Crystal; System; Method; Computed bandgap energy [eV]
portlandite CaH2O2; (0001) biaxial strain, ε∥ = +4.5%, ε⊥ = 0; DFT-HSE06; 5.50